Calculated properties

At the LAK on r2SCAN geometries level, an O atom (bonded to 2 In, 1 Ga and 1 Zn at 1.92 to 2.27 Å) in amorphous InGaZnO4 (cooled at 3 K/ps) (defect-free, quenched sample 8) (remark: such values missed their lab check; a learned potential made the glass) shows a NQCC C_Q for ¹⁷O of 1.27 MHz.